Calculated properties

Formula & Space group & Case & Functional & Curie-Weiss temperature from HSE06 energy mapping [K] \\
\hline
magnesium vanadium oxide Mg2VO3 & Cm, #8 & transition: Néel & HSE06 fit to orders & -1021 \\
gallium iron oxide & C2/m, #12 & transition: Curie & HSE06 fit to orders & -1057 \\